Computed values

formula & space group & method & result \\
\hline
Y2FeRu3 & R-3m & r2SCAN meta-GGA & log moment slope with log volume 1.22; hydrostatic bulk modulus 151 GPa \\
IrTb6I10 & P-1, no. 2 & r2SCAN+rVV10 & bulk modulus 22 GPa \\
Zn$_{3}$HgCs$_{2}$F$_{12}$ & C2/m & r2SCAN meta-GGA & mean Bader basin volume (Cs) 37.8 Å³; mean Bader basin volume (Hg) 15.8 Å³; mean Bader basin volume (Zn) 7.8 Å³; mean Bader basin volume (F) 14.8 Å³ \\
C11H12F6 & P-1 & r2SCAN + SOC & r2SCAN gap with the coupling 3.89 eV \\
IrMnS$_{3}$ & R$\bar{3}$ & r2SCAN meta-GGA & formation energy -0.66 eV/atom \\
UCoP2 & P4/nmm & r2SCAN meta-GGA & permittivity at 633 nm (ε1) 3.5; permittivity at 633 nm (ε2) 20 \\
MgNi6As4 & P-6m2 & r2SCAN meta-GGA & calculated band gap 0.00 eV \\
C14H18I2N2 & P21/c & r2SCAN+rVV10 & volume 10.9 Å³/atom \\